According to HSE06, Si3PH9 in P21/c has a calculated energy band gap of 5.08 eV.
According to r2SCAN, Ag5BiS5 in C2/m has a N(E_F) with SOC of 0.37 per eV per atom.
According to HSE06, KLiTcCl6 in P-31c has a calculated lowest direct bandgap of 3.33 eV.
According to r2SCAN+SOC, C10H10MnN8O6 in P-1 has a MAE per unit volume of 0.0083 MJ/m³, a magnetic anisotropy energy (MAE) of 0.018 meV per magnetic atom and a spin magnetization μ₀M of 0.17 T.